| formula | space group | functional | phonon contribution to the electrical resistivity at 300 K, including spin-orbit effects [μΩ-cm] | electronic mean free path ℓ at T = 300 K with spin–orbit interaction [nm] |
|---|---|---|---|---|
| molybdenum monophosphide (MoP) | P6̄m2 | phonons alone in PBEsol, at 300 K, with spin-orbit coupling | 10.26 | 11.2 |
| SbPo₂Te₂ | R3̄m | phonons alone in PBEsol, at 300 K, with spin-orbit coupling | 35.86 | 4.6 |
| FeB-type HfB | Pnma | phonons alone in PBEsol, at 300 K, with spin-orbit coupling | 17.88 | 6.8 |
| Hf₃BeB₅ | P6̄2m | phonons alone in PBEsol, at 300 K, with spin-orbit coupling | 7.84 | 20.4 |